Calculated properties

- Ti (space group #194), free-standing (10-10) slab, 1.27 nm thick,, 10-atomic-layer slab, Ti-terminated on both sides with an unrelaxed first interlayer spacing of 0.85 Å: RPBE on rescaled r2SCAN geometries (remark: functionals differ widely on its moments) g(EF), electronic density of states per atom at the Fermi level 1.23 states/(eV atom)
- gas-phase ligand exchange via proton transfer TiBr4 + CH3C(O)OH → Ti(CH3C(O)O)Br3 + HBr: r2SCAN-D4//ωB97X-D3(BJ) (remark: the same calculation in ωB97M-V missed its lab check on transition metals' reaction enthalpies) ΔrH(298 K) 5.3 kJ mol⁻¹
- a-ZrO2/a-Al2O3 stack, O atom (bonded to 3 Al at 1.73 to 1.82 Å; 4.3 Å from the defect's centre; 3.0 Å into the amorphous Al2O3 from the interface) at an O vacancy (charge +1; spin moment 1 μB; 0.5 Å into the amorphous Al2O3 from the interface) in a stack: PBEsol ΔSCF on HSE06 geometries (remark: atoms' shifts narrowly missed their lab check; one small model of the interface; the mean of any spin-split line) ΔBE (O 1s, same atom, with defect minus without) 0.00 eV
- WN (space group #221), chromium on the tungsten site, chemical potentials bounded by the elemental phases or spontaneous vacancy formation, competing compounds not considered: optB86b-vdW on r2SCAN geometries (remark: not checked against measurements) Cr impurity formation energy in the W-rich limit, referenced to bulk Cr 0.49 eV, Cr impurity formation energy in the N-rich limit, referenced to bulk Cr -0.59 eV